First-principles data

transition-state theory on optB88-vdW//r²SCAN+rVV10 run on amorphous SiO2 with 4.1 OH per nm², reaction O-[C3H9Si]* + Si(OH)(OtBu)3 → O-Si(OtBu)3* + [C3H9Si]OH (Si(OH)(OtBu)3 = tris(tert-butoxy)(hydroxy)silane) at a full inhibitor layer of (dimethylamino)trimethylsilane (bound by SiMe3(NMe2) + H* → SiC3H9* + C2H7N; 2.8 per nm²), less one molecule per cell,, 1.45 nm² cell, gas at 10 Pa (remark: not checked against measurements; a higher saddle may lie on the way; one patch of a glass that a learned potential made; the slab has a lower form; with estimated vibrations) finished: log10 of the net rate per site in s⁻¹ at 150 °C, ignoring competing reactions = -29.5, log10 of the net rate per site in s⁻¹ at 250 °C, ignoring competing reactions = -24.6, log10 of the net rate per site in s⁻¹ at 350 °C, ignoring competing reactions = -21.2
optB88-vdW//r²SCAN+rVV10 run on TiN(100) (clean surface), H2 adsorbed on a full inhibitor layer of thiophene (bound by thiophene → C4H3S* + ½ H2; 3.9 per nm²), 1.78 nm² supercell (remark: r2SCAN+rVV10 missed its lab check on layers' densities and losses) finished: adsorption energy for molecular (undissociated) adsorption, negative if favorable = -0.20 eV